{"compound": "K6MnTe4", "space_group": "P63mc", "method": "DFT-r2SCAN", "maximum magnetic moment on an individual atom [Bohr magnetons]": 4.41, "saturation magnetisation μ_0M_s [T]": 0.00, "energy gain of the FM state over the most stable alternative spin configuration [meV per magnetic atom]": -1}
{"compound": "Sc2Ti2O7", "space_group": "C2/m", "method": "the RPA on formation and cohesion (on r2SCAN's orbitals)", "RPA cohesive energy [eV atom⁻¹]": 6.59}
{"compound": "phosphorus(241) slab", "space_group": "C2/m, No. 12", "method": "r2SCAN+D4", "surface energy [J/m²]": 0.1}
{"compound": "Li4Cr2Si3O10", "space_group": "C2/c, No. 15", "method": "r2SCAN+U", "D_calc [g/cm³]": 3.02, "formation energy ΔE_cp relative to the most competing phases [meV/atom]": 67}
{"compound": "InGeTe3", "space_group": "R-3, No. 148", "method": "r2SCAN+rVV10", "bulk modulus K [GPa]": 27}
{"compound": "YZr4O9", "space_group": "P1, No. 1", "method": "DFT-HSE06", "calculated E_g [eV]": 1.0}
{"compound": "Nb7Ru6B8", "space_group": "P6/m, No. 175", "method": "DFT-r2SCAN", "bulk modulus K [GPa]": 291}
{"compound": "Fe11O12", "space_group": "P-1, No. 2", "method": "r2SCANh", "r²SCANh bandgap E_g [eV]": 1.17}
{"compound": "RbGaSn", "space_group": "P63/mmc, No. 194", "method": "r2SCAN+rVV10", "remark": "without spin-orbit coupling", "calculated E_g [eV]": 0.2}
{"compound": "PbS3", "space_group": "Aea2", "method": "r2SCAN+rVV10", "D_calc [g/cm³]": 5.14, "formation energy ΔE_cp relative to the most competing phases [meV/atom]": 70, "E_coh [eV atom⁻¹]": 3.35}
{"compound": "Sb8S3", "space_group": "R-3m", "system": "(0001) surface", "method": "r2SCAN+rVV10", "surface energy [J/m²]": 0.2}
{"compound": "Pt5InSi", "space_group": "P4/mmm", "method": "DFT-r2SCAN", "shear modulus of elasticity [GPa]": 74.9, "elastic modulus [GPa]": 202}
{"compound": "GdHg3", "space_group": "P63/mmc, No. 194", "method": "DFT-r2SCAN", "bulk modulus K [GPa]": 67}
{"compound": "full-Heusler Co2MnSn", "observed": "saturation moment per atom = 1.27 μB", "method": "DFT-PBEsol", "net magnetization [μB per atom]": 1.3}
{"compound": "Zn8Se7S", "space_group": "F-43m, No. 216", "method": "DFT-HSE06", "calculated E_g [eV]": 2.5}
{"compound": "BaCdS2", "space_group": "Pnma, No. 62", "method": "DFT-HSE06", "calculated min. direct gap [eV]": 2.64}